Computed values

Task: estimate the DFT (PBEsol) result for AgAuCs10O4Te2 in I4/mmm.
Answer: mixing energy relative to Cs5AgO2Te and Cs5AuO2Te in the P4/mmm structure 0.170 meV/atom